Crystal; Symmetry; Case; Functional; Average nearest-neighbor outward relaxation at the defect site [angstrom]; max. displacement of host atoms [angstrom]
ordered BaZr₀.₅Ti₀.₅O₃; Cm; neutral O vacancy (next to 2 Zr), 30-atom supercell; PBEsol; 0.056; 0.122